formula  symmetry  theory  HSE06 lowest direct band gap minus fundamental band gap, both including spin–orbit coupling [eV]
Tl2Te3  C2/c  HSE06 with spin-orbit coupling  0.44
hexagonal Ca<sub>2</sub>NI  P6<sub>3</sub>/mmc  HSE06 with spin-orbit coupling  0.04